[HSE06 on r2SCAN geometries] low-density amorphous structure of InGaZnO4 at 5.24 grams per cubic centimetre, H atom (of a hydroxyl; nearest O at 0.998 and 1.67 Å; its O has Ga at 1.85 Å (which has 4 O), In at 2.15 Å (3 O)) at interstitial H (charge -1; as a hydroxyl; nearest metals Ga at 2.5 Å, Zn at 2.5 Å, In at 2.7 Å, Zn at 3.0 Å and In at 3.1 Å) (remark: such values missed their lab check, which had only other elements; a learned potential made the glass; it may ionize in a larger cell; metals trap two of the electrons, and in HSE06 such forms are almost never as stable as charge +1; includes a lasting rearrangement of the glass): NQCC C_Q for ²H = 0.197 MHz, EFG asymmetry parameter η = 0.13